Compound, Space group, Functional, Remark, Energy relative to the composition-weighted average of In₂Al₃P₄As and In₂Ga₃P₄As in their Imm2 forms [meV per atom]
orthorhombic In₂Al₂GaP₄As, No. 44, HSE06, doubtful: it includes the strain energy of another functional's geometry, -2.716